An atomically thin sheet of BiSbS₃ was studied in HSE06@PBE, where its calculated smallest direct gap equals 1.777 eV. TmMn2Sn2 (space group I4/mmm) was studied in HSE06 (remark: doubtful: it relaxed to a cell whose proportions differ from the given one's by over 8%; without LO-TO splitting), where its highest zone-center phonon frequency equals 191 cm-1.